crystal	space group	method	remark	E_f [eV/atom]
Mg3Pd4Al2	P-3m1, #164	rev-vdW-DF2	doubtful: it includes the strain energy of another functional's geometry	-0.6
CsNa2TaSe4	I-42m	MACE-MPA-0 (machine-learned potential)	-	-1.1
GaAlNP	Pmc21, #26	r2SCAN+D3(BJ)-ATM	-	-0.7
AgCd2GaSe4	Cm, #8	DFT-r2SCAN	-	-0.6